{"formula": "monoclinic ordered Nb5Mo0.5W0.5", "sg": "C2/m, monoclinic", "xc": "r²SCAN", "remark": "doubtful: it includes the strain energy of another functional's geometry", "mixing enthalpy with respect to P-3m1 Nb5Mo and P-3m1 Nb5W [meV atom⁻¹]": -0.375}